antarcticite (CaH12O6Cl2) by LDA => electron effective mass m* 0.44 mₑ
PtMoSe3Te (space group P3m1) by LDA => density of states N(E) averaged over approximately EF ± 0.2 eV 0.439 states/eV per atom
GaVCGe (space group P3m1) by revPBE => net magnetization 0.23 μ_B/atom
GeSi3O8 (space group C2, monoclinic) by PBEsol => electron effective mass m* 0.60 mₑ
LaYO3 (space group P3m1), at 5 GPa by PBEsol => average volume per atom 14.1 A^3/atom
TaSnS4, sheet by r2SCAN => E_vac − EF 5.50 eV
In2Al5BN8 (space group P3m1, trigonal) by PET-MAD-S 1.6 (machine-learned potential) => formation energy from the elements -0.98 eV per atom
V2WMoTe8 (space group P3m1, trigonal), -1% equibiaxial strain in (0001) by PBE => density of states N(E) averaged over approximately EF ± 0.4 eV 0.294 states/eV per atom, degree of spin polarisation around EF -19.15 %, maximum local spin moment 1.223 Bohr magnetons
RbVO2 (space group P4/mmm, tetragonal) by PBEsol => formation energy from the elements -0.55 eV per atom
MgCd5S3Se3 (space group P3m1, trigonal) by r2SCAN => orientationally averaged effective hole mass (harmonic average) 0.377 mₑ
BiSbTe3 (space group Immm, orthorhombic) by MS2 (remark: doubtful: it includes the strain energy of another functional's geometry) => formation energy from the elements -0.02 eV per atom
Ti2SiGe (space group Pmmm, orthorhombic), +2% equibiaxial strain in (001) by PET-OMat-S (machine-learned potential) => energy relative to the unstrained structure 8.688 meV atom⁻¹, mean in-plane stress σ∥ (positive = tensile) 3.940 GPa